Simulation summary

- bare monoclinic HfO2(001) in a rearranged form, one impact of a neutral 25 eV Ar atom, incident along the surface normal, on a trajectory passing 1.65 Å from the O atom 0.1 Å below the top and 1.17 Å from the O atom 1.7 Å below the top, substrate at 0 K: r²SCAN molecular dynamics (remark: not checked against measurements; one trajectory, not a mean) exit angle of the reflected Ar (from the normal) 7 degrees, scattering angle of the reflected Ar (from its incident direction) 173 degrees